Computed values

At the r2SCAN+rVV10 level, Li2IBr in Pna21 shows a lowest optical phonon frequency ω_opt(Γ) of 34 cm-1 and a wavenumber of the highest vibrational mode at the Brillouin zone center with TO–LO splitting of 365 cm-1.
According to r2SCAN+rVV10, barium fluorosilicate in R-3m has a lowest optical phonon frequency ω_opt(Γ) of -41 cm-1 and a wavenumber of the highest vibrational mode at the Brillouin zone center with TO–LO splitting of 828 cm-1.
At the r2SCAN+rVV10 level, cubic barium fluoride shows a lowest optical phonon frequency ω_opt(Γ) of 193 cm-1 and a wavenumber of the highest vibrational mode at the Brillouin zone center with TO–LO splitting of 347 cm-1.
At the r2SCAN+D4 level, HgICl in Pmc21 shows a lowest optical phonon frequency ω_opt(Γ) of 11 cm-1 and a wavenumber of the highest vibrational mode at the Brillouin zone center with TO–LO splitting of 261 cm-1.
According to r2SCAN+D4, Bi3CdO5I in P21 has a lowest optical phonon frequency ω_opt(Γ) of 28 cm-1, a wavenumber of the highest vibrational mode at the Brillouin zone center with TO–LO splitting of 563 cm-1 and a smallest principal static dielectric constant of 15.28.
According to r2SCAN+rVV10, CsRb2I6Br in C2/m has a lowest optical phonon frequency ω_opt(Γ) of 28 cm-1 and a wavenumber of the highest vibrational mode at the Brillouin zone center with TO–LO splitting of 169 cm-1.
According to r2SCAN+rVV10, CsBiHgSe3 in Cmcm has a lowest optical phonon frequency ω_opt(Γ) of -12 cm-1 and a wavenumber of the highest vibrational mode at the Brillouin zone center with TO–LO splitting of 187 cm-1.
At the r2SCAN+rVV10 level, Pb2SnBrF5 in P4mm shows a lowest optical phonon frequency ω_opt(Γ) of -38 cm-1 and a wavenumber of the highest vibrational mode at the Brillouin zone center with TO–LO splitting of 411 cm-1.
According to r2SCAN+rVV10, CsBi2ClF6 in Cmcm has a lowest optical phonon frequency ω_opt(Γ) of 14 cm-1, a wavenumber of the highest vibrational mode at the Brillouin zone center with TO–LO splitting of 495 cm-1 and a mean wavenumber of the polar vibrational modes of 83 cm-1.
At the r2SCAN+rVV10 level, Li8SnO6 in R-3 shows a lowest optical phonon frequency ω_opt(Γ) of 205 cm-1 and a wavenumber of the highest vibrational mode at the Brillouin zone center with TO–LO splitting of 774 cm-1.
At the r2SCAN+rVV10 level, K2HfO3 in Cmc21 shows a lowest optical phonon frequency ω_opt(Γ) of 80 cm-1 and a wavenumber of the highest vibrational mode at the Brillouin zone center with TO–LO splitting of 763 cm-1.
According to r²SCAN, NaPdH3 in Pm-3m has a lowest optical phonon frequency ω_opt(Γ) of 172 cm-1 and a maximum zone-center phonon frequency without the nonanalytic correction of 1377 cm-1.
According to r2SCAN+rVV10, Na2CeSe3 in Cmmm has a lowest optical phonon frequency ω_opt(Γ) of 73 cm-1 and a wavenumber of the highest vibrational mode at the Brillouin zone center with TO–LO splitting of 234 cm-1.
At the r2SCAN+rVV10 level, lithium trifluoroberyllate in R-3 shows a lowest optical phonon frequency ω_opt(Γ) of 79 cm-1 and a wavenumber of the highest vibrational mode at the Brillouin zone center with TO–LO splitting of 996 cm-1.
According to r2SCAN+rVV10, LuBi2O4Br in P4/mmm has a lowest optical phonon frequency ω_opt(Γ) of 60 cm-1, a wavenumber of the highest vibrational mode at the Brillouin zone center with TO–LO splitting of 559 cm-1 and a mean wavenumber of the polar vibrational modes of 116 cm-1.
At the r2SCAN+rVV10 level, K2TeI2Cl4 in C2/m shows a lowest optical phonon frequency ω_opt(Γ) of 44 cm-1 and a wavenumber of the highest vibrational mode at the Brillouin zone center with TO–LO splitting of 282 cm-1.